{"formula": "Y2Ni12As7", "sg": "P-6", "case": "r²SCAN geometry", "xc": "HSE06 hybrid DFT", "mean Fermi velocity [×10⁵ m/s]": 3.79}
{"formula": "Ti2InC MAX phase", "case": "r²SCAN geometry", "xc": "HSE06 hybrid DFT", "mean Fermi velocity [×10⁵ m/s]": 6.63}